DFT results

lithium gallium sulfide (LiGaS2) [Pmn2_1, No. 31], (100) face, 5.7 Å film | DFT-LDA | E_vac − E_CBM: 4.1 eV
magnesium oxide (MgO), film, in (110) orientation,, about 7 Å thick | DFT-LDA | E_vac − E_CBM: 2.7 eV
Sn2S3Se, isolated sheet | r²SCAN+D3(BJ)-ATM | E_vac − E_CBM: 5.3 eV
AgCuS [Cmcm], (100) surface, 7.8 Å film | DFT-LDA | E_vac − E_CBM: 4.4 eV